Computed values

zircon-type hafnium silicate, Hᵢ, charge -1, C2h symmetry, atom: the defect's H, with 2 Si as neighbours | r²SCAN | on-site force constant (stiffest axis, with all other atoms held) 17.5 eV/Å² | on-site force constant (middle axis, with all other atoms held) 7.57 eV/Å² | on-site force constant (softest axis, with all other atoms held) 3.47 eV/Å² | harmonic zero-point energy with H less that with D 82 meV
oxygen atom adsorbed on the (100) surface of rhodium, 10.4 O/nm² adlayer (6 per cell), weakest-bound atom in its most stable position, in the presence of the other adatoms | rev-vdW-DF2 (remark: the layer reconstructs the surface, and other reconstructions may be lower) | vibrational frequency of O in the fixed host (lowest of three modes) 356 cm⁻¹ | vibrational frequency of O in the fixed host (middle of three modes) 389 cm⁻¹ | vibrational frequency of O in the fixed host (highest of three modes) 470 cm⁻¹
CH₂CHCH(CH₂)O* → CH₂CH(O)CHCH* + H* on Mo(110) | harmonic transition-state theory on rev-vdW-DF2 (remark: this method missed its lab check on barriers) | log10 of the forward rate constant in s⁻¹ (200 °C) 10.0 | log10 of the forward rate constant in s⁻¹ (300 °C) 10.6 | log10 of the forward rate constant in s⁻¹ (400 °C) 11.0 | log10 of the backward rate constant in s⁻¹ (300 °C, per site at unit coverages) 3.9
one Al atom on free-standing pristine monolayer 1H-MoS2, at 4% biaxial tension, where it lands, in a periodic sheet of 81 atoms | r2SCAN+rVV10 (remark: the spin state depends on the k-mesh) | highest filled level relative to the vacuum (on the atom's side) -4.94 eV | lowest empty level relative to the vacuum (on the atom's side) -4.83 eV